Computed values

| Formula | Symmetry | Method | Remark | Relative energy E_rel (reference: I4/mcm structure) [meV per atom] |
|---|---|---|---|---|
| cubic SrRuO3 | - | DFT (LDA) | doubtful: it includes the strain energy of another functional's geometry | 22.15 |
| SrHfO3 | P4/mbm | DFT (r2SCAN) | doubtful: it includes the strain energy of another functional's geometry | 6.31 |